Calculated properties

Task: estimate the transition-state theory on rev-vdW-DF2//r2SCAN+rVV10 result for bis(ethylcyclopentadienyl)ruthenium adsorbed on a full inhibitor layer of ethanol (bound by EtOH → C2H5O* + ½ H2; 6.7 per nm²) on bare TiN(100) surface (1.78 nm² periodic slab, gas held at 10 Pa) (remark: not checked against measurements; with estimated vibrations).
Answer: log10(θ) at adsorption-desorption equilibrium for the intact molecule, 250 °C, reactions ignored -9.9